First-principles data

Task: estimate the r2SCAN meta-GGA result for Sb substituting for Sn (4-fold site) in Sr2Zn4GaSn3 in P-4m2 (1 in 12).
Answer: density of states within about 0.4 eV of the Fermi level 0.228 states/eV per atom

Task: estimate the DFT (PBEsol) result for the (11-20) surface of Sr2RhGa in R3m (8.6 Å film).
Answer: work function 2.93 eV

Task: estimate the HISS+SOC result for BiGaO$_3$(001) in P2$_1$/c (film 11.3 angstroms in thickness).
Answer: electron affinity 2.51 eV

Q: What does r2SCAN meta-GGA give for Rh$_\text{Ti}$ in δ-TiN (site fraction 1/16)?
A: The lattice constant a is 4.248 Å, the mean distance from the doped site to its 6 nearest neighbours is 2.162 Å and the change in volume per atom is 0.581 %.

Task: estimate the PET-OMat-S (machine-learned potential) result for Ag substituting for Pd (8-fold site) in Mg3Pd4Al2 in P-3m1 (1 in 16).
Answer: substitution energy 1.36 eV

Q: What does PET-MAD-S 1.6 (machine-learned potential) give for LiMgRh$_2$Zn$_2$ in P1?
A: The transverse speed of sound in a polycrystal is 2.478 km/s and the elastic Debye temperature is 344.0 K.

Q: What does rVV10 give for Sn$_\text{In}$ (site 4 of 8) in In$_4$TeSe$_2$S in Pm (site fraction 1/16)?
A: The substitution energy is 0.93 eV.

Q: What does HSE06 hybrid DFT give for a neutral Ca vacancy in CaRh2Ge2 in P4/nmm (30-atom cell, from the pure elements) (remark: doubtful: it includes the strain energy of another functional's geometry)?
A: The formation energy is 3.37 eV.

Q: What does HSE06 hybrid DFT give for TaV$_3$Ga$_2$C$_2$ in P3m1?
A: The formation energy is -0.62 eV/atom.

Q: What does DFT (PBEsol) give for Ti$_3$Nb$_2$Al$_2$(0001) in R$\bar{3}$m (film 13.3 angstroms in thickness)?
A: The surface energy is 2.65 J/m2.

Q: What does SOGGA give for CoNiCu$_2$ in R3m?
A: The density of states within about 0.4 eV of the Fermi level is 0.878 states/eV per atom, the spin polarisation near the Fermi level is -57.57 % and the largest spin moment on one atom is 1.619 μB.

Task: estimate the DFT (PBEsol) result for Cr$_\text{Fe}$ in PdFeCl$_4$ in I$\bar{4}$ (site fraction 1/4).
Answer: substitution energy 0.24 eV

Task: estimate the r2SCAN meta-GGA result for TaNb$_3$Ru$_6$ in Amm2.
Answer: volume 15.7 Å³/atom

Task: estimate the v2-sregTM result for Ti4MnSe8 in R-3m.
Answer: density of states within about 0.4 eV of the Fermi level 0.521 states/eV per atom, spin polarisation near the Fermi level -0.90 % and largest spin moment on one atom 4.088 μB

Task: estimate the DFT (PBEsol) result for BaY$_2$O$_2$(101) in I4/mmm (film 7.7 angstroms in thickness).
Answer: density of states within about 0.2 eV of the Fermi level 0.691 states/eV per atom

Q: What does r2SCAN meta-GGA give for neutral Va$_\text{Sb}$ in In$_2$BiSbTe$_4$ in P2/m (32-atom supercell, referenced to the pure elements) (remark: doubtful)?
A: The formation energy is -0.27 eV.

Q: What does DFT-LDA give for Au$_\text{Ag}$ (next to 12 Ag) in PtAg$_4$ in R$\bar{3}$m (site fraction 1/28)?
A: The density of states within about 0.4 eV of the Fermi level is 0.334 states/eV per atom.

Task: estimate the DFT (PBEsol) result for SrRuSb$_2$(100) in P4/nmm (film 4.4 angstroms in thickness).
Answer: ionization energy 4.06 eV

Task: estimate the r2SCAN meta-GGA result for a neutral Mg-on-Sr antisite (next to 7 Zn) in Sr4MgZn3 in Pmm2 (32-atom cell).
Answer: mean outward shift of the defect site's first shell of neighbours -0.084 Å and largest shift of a host atom 0.196 Å

Task: estimate the optB88-vdW result for BaAg$_2$Sb$_2$(110) in P4/nmm (film 9.5 angstroms in thickness) (remark: doubtful: it includes the strain energy of another functional's geometry).
Answer: surface energy 0.66 J/m2

Task: estimate the r2SCAN meta-GGA result for neutral Va$_\text{Mo}$ in VMo in Fd$\bar{3}$m (supercell of 32 atoms, under vanadium-rich conditions).
Answer: formation energy 3.60 eV

Q: What does HSE12s+SOC give for Nb$_4$CoRh$_3$ in Fmm2?
A: The theoretical band gap is 0.00 eV.

Q: What does r2SCAN+SOC give for Y$_2$Pt$_4$InAl(10$\bar{1}$0) in P$\bar{3}$m1 (film 11.5 angstroms in thickness) (remark: doubtful: it includes the strain energy of another functional's geometry)?
A: The surface energy is 1.76 J/m2.

Q: What does HSE06+D3 give for a sheet of MoSSe in Pmmn (layer number N = 1)?
A: The electron affinity is 3.86 eV.